At the transition-state theory on r2SCAN+rVV10 with PBEsol's prefactor level, a single Ru atom adsorbed on Pd(111) (remark: this method missed its lab check on barriers; the slab's magnetism may be an artefact) shows a single-path hopping rate in the most favorable direction at 25 °C of 3.1e+10 s⁻¹ and a single-path hopping rate in the most favorable direction at 100 °C of 7.5e+10 s⁻¹.